DFT results

compound, space group, system, theory, remark, "lowest resonance frequency in phonon scattering from the phase shifts, including broad resonances [THz]"
diamond (carbon), -, "point defect La_C, net charge +1 e", PBEsol (partly with r²SCAN force constants) + T-matrix, "not checked against measurements; from a small supercell, whose images affect the defect strongly", 5.1
3C-silicon carbide, -, "point defect Sn_C, q = +2, 2 unpaired spins", r²SCAN + T-matrix, "not checked against measurements; the defect's scattering is probably a little low; a charged defect's resonance can depend on the cell's size; leaves out scattering by the defect's spin or reorientation; rough, as its electronic state depends on the k-points", 3.3
bixbyite indium oxide, -, "point defect Rh_In, In(S6) site, q = 0", r²SCAN + T-matrix, not checked against measurements, 4.6
wurtzite aluminum nitride, -, "point defect B_Al, neutral charge state", PBEsol (partly with r²SCAN force constants) + T-matrix, not checked against measurements, 9.1
zinc-blende AlAs, F-43m, "B on As's site, charge -2", PBEsol (partly with r²SCAN force constants) + T-matrix, not checked against measurements; the defect's scattering is probably a little low; a charged defect's resonance can depend on the cell's size, 4.0
ZnInGaO4, R3m, "Fe on In's site, ordered model, charge +2, 3 unpaired electrons", r²SCAN + T-matrix, "not checked against measurements; the defect's scattering is probably a little low; a charged defect's resonance can depend on the cell's size; leaves out scattering by the defect's spin or reorientation; the change in the bonds probably reaches beyond the atoms calculated; the real, disordered material conducts heat much less well", 2.4
cassiterite (tin dioxide), -, "point defect Sc_Sn, net charge -1 e", PBEsol (partly with r²SCAN force constants) + T-matrix, not checked against measurements; the defect's scattering is probably a little low; a charged defect's resonance can depend on the cell's size, 3.9
cubic boron arsenide, -, "point defect Fe_i, charge state 0, 2 unpaired spins", PBEsol (partly with r²SCAN force constants) + T-matrix, "not checked against measurements; leaves out scattering by the defect's spin or reorientation; from a small supercell, whose images affect the defect strongly", 6.1
β-gallium oxide, C2/m, "point defect Sb_Ga, octahedral Ga site, neutral charge state", HSE06 (partly with r²SCAN force constants) + T-matrix, not checked against measurements, 1.8
c-boron nitride, -, "point defect C_B, electrically neutral, paramagnetic with 1 unpaired e⁻", r²SCAN + T-matrix, not checked against measurements; leaves out scattering by the defect's spin or reorientation, 24
α-alumina, -, "vanadium-on-Al substitution, net charge +2 e", PBEsol (partly with r²SCAN force constants) + T-matrix, not checked against measurements; the defect's scattering is probably a little low; a charged defect's resonance can depend on the cell's size, 5.9
zinc-blende GeSi, -, "point defect O_Ge, charge state -1, 1 unpaired e⁻, O relaxed off-site like an interstitial next to a vacancy, ordered model", HSE06 (partly with r²SCAN force constants) + T-matrix, "not checked against measurements; leaves out scattering by the defect's spin or reorientation; from a small supercell, whose images affect the defect strongly; the real, disordered material conducts heat much less well", 3.0
zincite (zinc oxide), -, "point defect Ta_Zn, net charge +3 e", HSE06 (partly with r²SCAN force constants) + T-matrix, not checked against measurements; the defect's scattering is probably a little low; a charged defect's resonance can depend on the cell's size, 1.6
zinc-blende GaAs, F-43m, "interstitial Mg, charge +2", r²SCAN + T-matrix, not checked against measurements; the defect's scattering is probably a little low; a charged defect's resonance can depend on the cell's size, 3.5